At the binary-encounter-Bethe (BEB) theory on G0W0 levels//ωB97X-D3(BJ) level, gaseous GaMePh (name: methyl(phenyl)gallium) (remark: not checked against measurements) shows an electron energy at the peak of the ionisation cross section of 70 eV.